1. hydroxylated α-cristobalite SiO2(101) (single silanols, 4.9 OH/nm²), band of the Si-O stretch of OH bonded to Ru and Si (mixed with the bend of CH bonded to two C and Ru; one mode per cell) at the reacting site before the step O-Ru(C5H5)* + H2O + H2O → O-Ru(OH)* + CpH + H2O (earlier: RuCp2 binds at O-H and loses Cp as CpH), in-plane cell area of 1.6 nm²: rev-vdW-DF2 (remark: not checked against measurements) IR band intensity per simulation cell (electric field along the surface normal) 14 km/mol
2. otherwise H-passivated Si(001)-(2×1) surface, band of the Si-C stretch of CH3 bonded to Si (one mode per cell) at the reacting site after the step SiH3CH3(g) → SiH3* + CH3* (at the two atoms of one dimer (bare Si and bare Si)), in-plane cell area of 2.4 nm²: GGA-PBEsol (remark: not checked against measurements; the product may have lower forms) IR band intensity per simulation cell (electric field along the surface normal) 3.3 km/mol